Simulation summary

When Mg2HfGeO6 in R3, no. 146 (+2.25% isotropic strain within the (0001) plane) is calculated with PBE, the lattice constant a is 5.313 Å, the lattice constant c is 13.80 Å, the density is 5.842 g/cm³, the mean distance to the nearest neighbour is 2.002 Å, the shortest distance from Hf to its first shell of neighbours is 2.062 Å and the longest distance from Hf to its first shell of neighbours is 2.189 Å.
When Ge3C in Cm is calculated with PET-OMAD-S (machine-learned potential), the lowest optical phonon at the zone centre (negative if imaginary) is 59.22 cm⁻¹.